Simulation summary

crystal  space group  theory  highest polar longitudinal optical phonon frequency [cm^-1]
Y2Be2FeSi2O10  P21/c  r2SCAN+U and HSE06  1106
Ba2CuO2F2  I4/mmm  r2SCAN and HSE06  600
NaCN2H  Pbcm, #57  DFT-r2SCAN  3467
AgTa(PO4)2  C2/m, #12  DFT-r2SCAN  1281
LaMnSbO6  P312  r2SCAN+U and HSE06  719
K3LiP2O7  C2221  DFT-r2SCAN  1181
CuMg2Co3O8  R3m, #160  r2SCAN+U and HSE06  743
Mg2GeO4  Imma, #74  DFT-r2SCAN  797
US2O9  P-1, #2  DFT-r2SCAN  1407
SrCa2SnTe4  P2/m  r2SCAN and r2SCAN+rVV10  217
TlHoSe2  R-3m  r2SCAN and r2SCAN+rVV10  200
anatase HfO2  I41/amd  DFT-r2SCAN  772
AgCoF3  P-1  r2SCAN+U and HSE06  472
PrGaO3  Pnma, #62  DFT-r2SCAN  653
LaMg2TaN4  Pmn2_1, #31  DFT-r2SCAN  844
TaO2  I41/a  DFT-r2SCAN  774